Computed values

crystal & symmetry & case & theory & remark & result \\
\hline
D03 Fe₃Al & - & neutral hydrogen interstitial (Hᵢ), 32-atom cell & DFT-r2SCAN & - & DOS within ~0.4 eV of EF 0.724 states/eV per atom; DOS spin polarization near EF -53.56 %; M_tot per cell 58.76 μB; maximum local spin moment 2.685 μB \\
monoclinic In₃Ga₂P₂Sb₃ & C2, monoclinic & gallium-site nickel (Ni_Ga), 1 in 6 & DFT-HSE06 & - & calculated HOMO-LUMO energy gap ΔEHL 0.000 eV; calculated largest eigenvalue gap in the neighborhood of the Fermi level 0.235 eV \\
scheelite HfGeO₄ & - & germanium-site gold (Au_Ge), 1 in 4 & r²SCAN+rVV10 & doubtful: it includes the strain energy of another functional's geometry & ΔE_sub 7.59 eV \\
trigonal lanthanum copper phosphide (LaCu₂P₂) & P3̄m1, trigonal & (112̄0) face, 7.9 Å film & DFT-PBEsol & - & DOS within ~0.2 eV of EF 0.527 states/eV per atom \\
tetragonal barium calcium antimonide (BaCaSb) & P4/nmm, tetragonal & - & DFT-PBEsol & - & lowest zone-centre optic mode frequency (negative when imaginary) 44.59 cm-1 \\
orthorhombic sodium thallium iodide (Na₄TlI₅) & Immm, orthorhombic & (010) face, 9.9 Å film & DFT-r2SCAN & - & E_surf 0.10 J/m^2 \\
Co2NiAl5 & I4mm & - & DFT-r2SCAN & - & a-axis length 4.002 angstrom; unit cell dimension c 12.36 angstrom; theoretical density 5.228 g cm⁻³; nearest-neighbor distance averaged over all atoms 2.478 angstrom; min. internuclear distance 2.440 angstrom \\
monoclinic Mg₂Pd₂In₃ intermetallic & C2/m, monoclinic & - & DFT-r2SCAN & - & average volume per atom 20.3 Å³/atom \\